Simulation summary

We ran optB88-vdW on WSTe (P6̄m2) (at 3 GPa) and found that its volume is 21 Å³/atom. We ran PBE+D3(BJ) on Bi2S3 (R-3m) (-2% uniaxial strain along [11-20]) and found that its lattice constant c is 27.56 Å, its density is 6.768 g/cm³, its mean distance to the nearest neighbour is 2.767 Å, its shortest distance from S to its first shell of neighbours is 2.720 Å, its longest distance from S to its first shell of neighbours is 2.962 Å and its mean transverse strain is 0.650 %. As measured, unstrained Bi2S3 (Pnma) has a density of 6.73 g/cm³. When Sr₂Pb₂ZrSnTi₂O₁₂ (I4mm) (-1% (110) biaxial strain) is calculated with CHGNet 0.3.0 (machine-learned potential), the energy relative to the unstrained cell is 1.814 meV/atom and the mean in-plane stress, positive in tension is -2.188 GPa. When BeCd₂HgS₄ (beryllium cadmium mercury sulfide) (Pm) is calculated with PBEsol, the hole mass (harmonic mean over directions) is 0.302 m_e.